PET-MAD-S 1.6 (machine-learned potential) gives ordered Sc0.5In0.5N (R-3m) (+3.6% shear strain between [0001] and [1-100]) a ΔE vs. the undeformed cell of 4.316 meV atom⁻¹ and a shearing stress (τ) of 3.247 GPa.